Ti(CH3C(CH2)CH3)I3 adsorbed on Al-terminated γ-TiAl(110); rev-vdW-DF2 (remark: some starts fell apart, so it may be short-lived); length of the longest Ti-I bond within the adsorbed species 2.99 Å
In dangling bond (back-bonded to two As and one O) near the HfO₂/In-terminated InAs(001) interface, 0.3 Å into the InAs from interface 1, the upper cation-terminated (001) face of InAs against HfO2, total charge 0, reaction: In• + H2 → In-H + H; r2SCAN + harmonic transition-state theory (remark: one path at one site in one model; the released atom ends up bonded, not free; an end point may not be fully relaxed; the path dips below its end; only H's modes are counted; no tunnelling; not checked against measurements); hydrogen-to-deuterium isotope effect on the backward reaction rate at 125 °C 2.0; hydrogen-to-deuterium isotope effect on the backward reaction rate at 400 °C 1.6
α-Al₂O₃, C atom occupying an Al lattice site adjacent to H in an interstitial position (C_{Al}–Hᵢ), charge -1, spin 1/2, about C1 symmetry, nucleus: C with 1 H at 1.05 Å and 2 O at 1.40 to 1.42 Å, part of the defect and with the most spin; r2SCAN on HSE06 geometries (remark: this charge is never the stable one); integrated spin magnetization in the atom's Voronoi volume 0.706 electrons
SF6 adsorbed on Si(100)-(2×1), with one OH and one H on each dimer, and every OH on the same side of the row, coverage 0.85 per nm², intact; r2SCAN+rVV10 (remark: at best metastable, as a reacted form is lower in r2SCAN+rVV10); closest nonbonded contact between adsorbate F and surface H 2.24 Å; largest adsorption-induced change in S-F bond length 0.010 Å
organosilicate glass (SiCOH) with CH2 as a quarter of its bridges (modelled as Si32C16O48H32), one N2 molecule, at one cell's bottleneck, in a ring of 12 Si, 3 C and 9 O atoms, centred 1.72 Å from the nearest atom of the undisturbed glass, closest contact N to H 2.23 Å, at the transition state; r2SCAN+rVV10 (remark: the glass is a bond-switching model); net Bader charge on the molecule -0.02 e; molecular bond length d 1.112 Å; Δr_max of the host atoms 0.73 Å; strain energy of the glass network 0.17 eV
aqueous conversion of [Ru(HO2)(OH)3(H2O)2] (octahedral, triplet, ligand bound by 1 O, protonated at O) to [Ru(HO2)(OH)3(H2O)] (trigonal bipyramidal, singlet, ligand bound by 1 O, protonated at O), balanced by liquid water; ligand, in any protonation state: peroxide; PBE0-D3(BJ)/SMD//B3LYP-D4 with no outer waters (remark: not checked against measurements); standard Gibbs energy change at 25 °C -2.2 kJ/mol
Ag in Fm-3m, Mo replacing Ag at the coherent twin interface with (111) twin plane; RPBE on r2SCAN geometries (remark: not checked against measurements); ΔE_seg (site adjacent to the fault plane, nearest position, negative = segregation favored) 0.017 eV; minimum segregation energy among sites near the fault, negative if attractive 0.006 eV
LaMg₂Pd in Cmcm, axes a < c < b; DFT-r2SCAN; a 4.352 Å; b-axis lattice constant 10.482 Å; cell parameter along the c axis 8.344 Å
(001) facet of CuCl₂, reaction Cu* + Cl* + CH4(g) → Cu(CH3)* + HCl(g) at a top Cu atom (originally bonded to 4 Cl), A = 1.67 nm² per surface cell; RPBE//r2SCAN+rVV10 (remark: not checked against measurements; a lower magnetic state may exist; a state may be metastable; an electron also moves, which the equation doesn't show; its electronic state is in doubt); ΔE_uptake of the ligand 1.31 eV
zinc-blende BN, N vacancy (VN), most stable geometry for each charge state; DFT-r2SCAN (remark: not checked against measurements); relaxation volume in charge state -1 with the Fermi level at the valence band maximum -0.9 Å3; ΔV_rel (q = -1, EF = EC) -1.4 Å3; minimum dE_f/dε over defect orientations for biaxial tensile strain in the (001) plane, q = -1, EF at the VBM -118 meV/%; largest (most positive) strain derivative of the formation energy among defect orientations, (001) biaxial tension, charge state -1, Fermi level at the valence band maximum 338 meV/%; minimum ∂E_form/∂ε over orientations, uniaxial tension along [110] with lateral relaxation, charge state -1, Fermi level at Ev -59 meV/%; maximum strain derivative of the defect formation energy over orientations, uniaxial tension along [110], charge state -1, Fermi level at the VBM 170 meV/%
gas-phase reaction AlH2Cp → AlH2 + Cp; ωB97M(2)//PBE0-D3(BJ) (remark: not checked against measurements); enthalpy of reaction at 298 K 344.4 kJ/mol
isolated neutral F–Sc diatomic system, lowest-energy state found, with respect to the isolated atoms; scalar-relativistic CCSD(T) (remark: not checked against measurements); interatomic potential at 0.4 Å 865.8 eV; interatomic potential at 0.45 Å 642.7 eV; interatomic potential at 0.5 Å 472.9 eV; interatomic potential at 0.6 Å 254.2 eV; interatomic potential at 0.7 Å 140.6 eV; interatomic potential at 0.8 Å 81.12 eV
gas-phase reaction AlCl2(OiPr) → AlCl(OiPr) + Cl; a collision-limit estimate on CCSD(T)//PBE0-D3(BJ) (remark: not checked against measurements); common logarithm of an upper bound on the high-pressure-limit rate constant in s⁻¹ at 200 °C -36.6; common logarithm of an upper bound on the high-pressure-limit rate constant in s⁻¹ at 300 °C -27.3; common logarithm of an upper bound on the high-pressure-limit rate constant in s⁻¹ at 400 °C -20.7
gas-phase insertion TS for SiHCl₃ + SiF₂ → SiHF₂SiCl₃, on the singlet surface; ωB97X-D3(BJ); interatomic distance R(Si-H) of the cleaving bond 1.66 Å; breaking-bond Si-H MBO 0.51; d(Si–Si) of the forming bond 2.32 Å; forming Si···Si Mayer bond order 0.90; length of the forming Si–H bond 1.86 Å; Mayer bond order of the forming Si-H bond 0.42
reaction Ti(Cp)* → Ti(cyclo[CCHCHCHCH])* + H* on Si/Ti-terminated C54-TiSi2(131) (axes a < b < c); r2SCAN+rVV10//rev-vdW-DF2 (remark: this method puts whole depositions too far uphill); ΔrE for separately adsorbed species 0.51 eV
surface decomposition of AlBrI₂* to AlBrI* + I* on the Al termination of Al₃Ti(110); optB88-vdW//rev-vdW-DF2 (remark: this method puts whole depositions too far uphill); ΔrE for separately adsorbed species -0.02 eV
isolated neutral Ti–Pb diatomic system, vs. Ecm, classical scattering on the repulsive part of V(r), lowest state found; scalar-relativistic LDA (remark: not checked against measurements); momentum transfer cross-section σmt at a collision energy of 100 eV 4.86 Å²; momentum transfer cross-section σmt at a collision energy of 300 eV 3.00 Å²; momentum transfer cross-section σmt at a collision energy of 1000 eV 1.63 Å²; momentum transfer cross-section σmt at a collision energy of 3000 eV 0.866 Å²
amorphous InGaZnO4, O atom (neighbours Ga at 1.88 Å (which has 4 O), Zn at 2.06 Å (6 O), Ga at 2.15 Å (5 O), In at 2.18 Å (5 O)), defect-free, quenched sample 7, 1 eV broadening, energy scale calibrated to ZnO's measured peak; LAK with a full core hole on r2SCAN geometries (remark: not checked against measurements; a learned potential made the glass); X-ray absorption cross-section σ at O K-edge peak 1 of 3 0.98 Mb; maximum cross-section σ_max of O K-edge absorption peak 2 of 3 0.70 Mb; photoabsorption cross-section σ at the 3rd of 3 O K-edge peaks 0.65 Mb
bare, unpassivated (100) TiN, Si atom (in C3H9Si; bonded to 3 C, and to N of the surface) of the adsorbed product of the step SiMe3(NMe2) → SiMe3* + NMe2*, areal coverage of 0.86 per square nanometer; r2SCAN ΔSCF on r2SCAN+rVV10 geometries (remark: not checked against measurements; the product may have lower forms); initial-state part of the Si 2p3/2 shift (relative to Si bonded to N and 3 C in gaseous SiMe3(NMe2), after adding the adsorbate-free surface's work function) 0.65 eV
gaseous GeCl4(PMe3), name: tetrachloro(trimethylphosphine)germanium; ωB97M-V without VV10//ωB97X-D3(BJ) (remark: not checked against measurements); mean static electronic polarizability ⟨α⟩ 22.5 Å3
bond scission of adsorbed MoOI₂ that gives MoOI* and I* on molybdenum (111); harmonic transition-state theory on r2SCAN+rVV10//rev-vdW-DF2 (remark: the same calculation in rev-vdW-DF2 missed its lab check on barriers; a bond is so stretched that an adsorbate may be little more than its pieces); base-10 logarithm of the forward reaction rate constant in s⁻¹ at 200 °C 10.3; base-10 logarithm of the forward reaction rate constant in s⁻¹ at 300 °C 10.7; base-10 logarithm of the forward reaction rate constant in s⁻¹ at 400 °C 11.0
Ba-doped monoclinic ZrO₂ (P21/c) with Ba on 3.12% of cation sites and charge-compensating vacancies on 1.56% of O sites, in-plane cell vectors of the polar phase's (001) plane scaled by -1% biaxial strain, own orientation of lowest energy, one special quasi-random Zr₃₁BaO₆₃ cell; r2SCAN+rVV10; effective coordination of Ba atoms 5.8; average bond length of Ba 2.551 Å; effective coordination of Zr atoms 6.6; average bond length of Zr 2.130 Å; effective coordination of O atoms 3.3; average bond length of O 2.131 Å
pre-reaction complex of the gas-phase ligand exchange SiBr₄ + AlCl₃ → SiBr₃Cl + AlBrCl₂, singlet state; ωB97X-D3(BJ); d(Al–Br) for the bond formed by the reaction 2.61 Å; Al-Br MBO (bond formed on reaction) 0.42
Zr₂Si in I4/mcm, Si vacancy (VSi); RPBE + transition-state theory with r2SCAN vibrations (remark: the same calculation in r2SCAN missed its lab check on diffusion in compounds; a lower path may exist); base-10 logarithm of the point-defect diffusivity (cm²/s) at 300 °C for migration within the basal plane -45.4